PBEsol run on Ge₅S₂Se₃ (R-3m) finished: minimum optical phonon frequency ω_min at the Γ point (imaginary modes negative) = -86.10 1/cm
HSE06 run on Sn2PbSi5 (Cm) finished: theoretical band gap Eg = 0.40 eV